Computed values

Formula	Symmetry	Case	Method	Remark	Result
monoclinic ZrO2	P21/c	C on O's site next to Ga on Zr's site, charge 0, spin 1/2, on the O site with 3 Zr at a mean 2.09 Å, about C1 symmetry, nucleus: O with 1 C at 1.43 Å and 3 Zr at 2.17 to 2.30 Å, 1.43 Å from the atom with the most spin	HSE06	this charge is never the stable one	net p spin on the atom (in its PAW sphere) 0.058 electrons
amorphous mixed oxide of indium, gallium and zinc in the atomic proportions 3:2:1	-	In atom (bonded to 5 O; to 6 O without the defect; 2.56 Å from the defect) at an O vacancy (charge 0; the missing O was bonded to 3 In and 1 Ga; nearest metals Ga at 1.6 Å, In at 2.0 Å, In at 2.6 Å, In at 2.6 Å and In at 3.6 Å)	r²SCAN	not checked against measurements; a learned potential made the glass; with the core hole its sign may differ	initial-state In 1s binding-energy shift (relative to its element's mean in the defect-free film) 0.27 eV; initial-state In 1s binding-energy shift (relative to the same atom without the defect) 0.27 eV
the gas-phase dissociation Nb(SH)5 → Nb(SH)4 + SH	-	-	CCSD(T)//ωB97X-D3(BJ)	not checked against measurements	bond dissociation energy at 0 K 2.08 eV
cubic yttrium oxide	-	silicon dopant on an yttrium site adjacent to a calcium dopant on an yttrium site, charge 0, C1 symmetry, local vibrational mode: the 3rd highest of 4, mainly a stretch of O-Si	r²SCAN	its lab check passed, but had no case like this	isotope shift of the harmonic wavenumber (³⁰Si in place of ²⁸Si at the defect's Si) -9.4 cm-1; isotope shift of the harmonic wavenumber (¹⁸O in place of ¹⁶O at an O 1.69 Å from the defect's Si) -15.5 cm-1